At the PBEsol+D3(BJ) level, a neutral Se vacancy (site 2 of 3) in As2Se3 (C2/m) (30-atom cell, As-rich) (remark: doubtful: it includes the strain energy of another functional's geometry) shows a formation enthalpy of 1.58 eV.
According to r2SCAN-L, a neutral Sn-on-Al antisite (site 1 of 2) in Hf12Al3Sn (P4/mmm) (32-atom cell, from the pure elements) (remark: doubtful: it includes the strain energy of another functional's geometry) has a formation enthalpy of 0.17 eV.
According to r²SCAN, the neutral point defect V_Y (next to 4 Sc and 8 Y) in ScY2Mg (P4mm) (vs. pure elements, 32 atoms/cell) has a formation enthalpy of 2.30 eV.
At the TM level, the neutral point defect H_i in Ir3Sc5 (P-1) (32-site supercell, μ_Sc at the Sc-rich limit) (remark: doubtful: it includes the strain energy of another functional's geometry) shows a formation enthalpy of -0.47 eV.
According to r²SCAN, the neutral point defect V_Sc in Ga6ScY2 (P-31m) (vs. pure elements, 54 atoms/cell) (remark: doubtful: it includes the strain energy of another functional's geometry) has a formation enthalpy of 2.59 eV.
According to PET-MAD-S 1.6 (machine-learned potential), a neutral Al vacancy (next to 6 Al, 3 Cu and 3 Nb) in NbMoCu2Al8 (P312) (36-atom cell, from the pure elements) has a formation enthalpy of 1.26 eV.
According to MACE-MPA-0 (machine-learned potential), a neutral Zn-on-Mg antisite (next to 8 Ba and 6 Mg) in Ba4Mg3Zn (P4/mmm) (32-atom cell, from the pure elements) has a formation enthalpy of -0.17 eV.
At the SOGGA level, the neutral point defect V_Sn (10-fold site) in Sn3In8Sr3 (C2/m) (vs. pure elements, 28 atoms/cell) (remark: doubtful: it includes the strain energy of another functional's geometry) shows a formation enthalpy of 0.43 eV.
At the r²SCAN level, the neutral point defect N_i in Al2AuPtCa (P4/nmm) (vs. pure elements, 30 atoms/cell) shows a formation enthalpy of -0.01 eV.
At the AM05 level, a neutral Si vacancy in SrPd4Si (Pmma) (24-atom cell, from the pure elements) (remark: doubtful: it includes the strain energy of another functional's geometry) shows a formation enthalpy of 3.11 eV.
At the LDA level, a neutral La vacancy in La2PbI2 (R-3m) (35-atom cell, from the pure elements) (remark: doubtful: it includes the strain energy of another functional's geometry) shows a formation enthalpy of 4.38 eV.
According to r²SCAN, the neutral point defect Sc_Zn in Al2ZnPdSc4 (R-3m) (vs. pure elements, 32 atoms/cell) has a formation enthalpy of 1.17 eV.
At the MACE-MPA-0+D3(BJ) (machine-learned potential) level, a neutral Rb-on-K antisite in Rb2KNbO4 (I-42m) (32-atom cell, from the pure elements) shows a formation enthalpy of 0.04 eV.
According to HSE, the neutral point defect Cu_Pt in Cu5Pt2Ge (Pbam) (vs. pure elements, 32 atoms/cell) (remark: doubtful: it includes the strain energy of another functional's geometry) has a formation enthalpy of 1.06 eV.
According to optB88-vdW, the neutral point defect Ag_Cr in Cr2NiAg2Se6 (C2/m) (vs. pure elements, 33 atoms/cell) (remark: doubtful: it includes the strain energy of another functional's geometry) has a formation enthalpy of 1.96 eV.
At the GGA-PBEsol level, a neutral Al vacancy (next to 2 As and 2 Sb) in In3Al2AsSb4 (Imm2) (30-atom cell, from the pure elements) (remark: doubtful) shows a formation enthalpy of 2.73 eV.